HSE run on 4H-SiC [No. 186], C interstitial (Cᵢ), 4H polytype, charge +1, spin 1/2, about C1 symmetry, nucleus: C with 4 Si at 1.84 to 1.89 Å, 2.79 Å from the atom with the most spin finished: isotropic ¹³C hyperfine coupling constant = 21.4 MHz, axial component b of the carbon-13 hyperfine tensor (A∥ = a + 2b) = 3.72 MHz, spin density integrated over the atom's Voronoi cell = 0.036 electrons, site-projected net spin of s character (PAW sphere) = 0.003 electrons, integrated p spin density inside the atomic PAW sphere = 0.018 electrons